DFT results

NH4In4Br5 (No. 81)
functional: DD-RSH-CAM with spin-orbit coupling
computed lowest direct band-to-band transition energy minus band gap in DD-RSH-CAM: 0.00 eV

K2TaSbO6 (P23)
functional: DD-RSH-CAM with spin-orbit coupling
computed lowest direct band-to-band transition energy minus band gap in DD-RSH-CAM: 0.05 eV

Zn4Ta2O9 (No. 165)
functional: DD-RSH-CAM with spin-orbit coupling
computed lowest direct band-to-band transition energy minus band gap in DD-RSH-CAM: 0.08 eV

Zn3AlPS3 (No. 38)
functional: DD-RSH-CAM with spin-orbit coupling
computed lowest direct band-to-band transition energy minus band gap in DD-RSH-CAM: 0.00 eV

Bi4Ti3O12 (No. 148)
functional: DD-RSH-CAM with spin-orbit coupling
computed lowest direct band-to-band transition energy minus band gap in DD-RSH-CAM: 0.09 eV

Sr2MgTeO6 (No. 87)
functional: DD-RSH-CAM with spin-orbit coupling
computed lowest direct band-to-band transition energy minus band gap in DD-RSH-CAM: 0.00 eV

Mg3Ga3N5 (No. 10)
functional: DD-RSH-CAM with spin-orbit coupling
computed lowest direct band-to-band transition energy minus band gap in DD-RSH-CAM: 0.00 eV

cristobalite-type BPO4 (No. 82)
functional: DD-RSH-CAM
computed lowest direct band-to-band transition energy minus band gap in DD-RSH-CAM: 0.25 eV

TiSn4S6 (No. 9)
functional: DD-RSH-CAM with spin-orbit coupling
computed lowest direct band-to-band transition energy minus band gap in DD-RSH-CAM: 0.03 eV

LiGe2Br5 (No. 44)
functional: DD-RSH-CAM with spin-orbit coupling
computed lowest direct band-to-band transition energy minus band gap in DD-RSH-CAM: 0.12 eV

BaLa2ZnO5 (No. 140)
functional: DD-RSH-CAM with spin-orbit coupling
computed lowest direct band-to-band transition energy minus band gap in DD-RSH-CAM: 0.26 eV

Ag2In2SeS3 (No. 5)
functional: DD-RSH-CAM with spin-orbit coupling
computed lowest direct band-to-band transition energy minus band gap in DD-RSH-CAM: 0.00 eV

LiAlO2 (Pna21)
functional: DD-RSH-CAM
computed lowest direct band-to-band transition energy minus band gap in DD-RSH-CAM: 0.22 eV

Sb4SeS6 (No. 3)
functional: DD-RSH-CAM with spin-orbit coupling
computed lowest direct band-to-band transition energy minus band gap in DD-RSH-CAM: 0.08 eV

SnGe2N4 (R-3m)
functional: DD-RSH-CAM with spin-orbit coupling
computed lowest direct band-to-band transition energy minus band gap in DD-RSH-CAM: 0.07 eV

Be2Si2C3 (I-4m2)
functional: DD-RSH-CAM
computed lowest direct band-to-band transition energy minus band gap in DD-RSH-CAM: 0.92 eV